| compound | case | theory | remark | log10 of the reaction probability per collision from the gas (300 °C, if the layer doesn't block it) |
|---|---|---|---|---|
| the reaction HCOOH* → COOH* + H* on Ru(0001) precovered with 9.8 O per nm² | 1.02 nm² cell | harmonic transition-state theory on RPBE//rev-vdW-DF2 | the barrier may be too high, as the path starts above the reactants' lowest state; any barrier to entering the layer is left out | -14.4 |
| dissociation of adsorbed N₂H₄ into adsorbed NH₂NH and H on NH-precovered Mo(321) (12.6 NH per nm²) | supercell area of 1.11 nm² | harmonic transition-state theory on optB88-vdW//rev-vdW-DF2 | the same calculation in rev-vdW-DF2 missed its lab check on clean surfaces' barriers; any barrier to entering the layer is left out | 0.0 |
| N₂H₄* → 2 NH₂* on Rh(111) with 1.9 EtCp/nm² preadsorbed | supercell area of 1.57 nm² | harmonic transition-state theory on r²SCAN+rVV10//rev-vdW-DF2 | the same calculation in rev-vdW-DF2 missed its lab check on clean surfaces' barriers; any barrier to entering the layer is left out; the slab's lower magnetic state isn't used | 0.0 |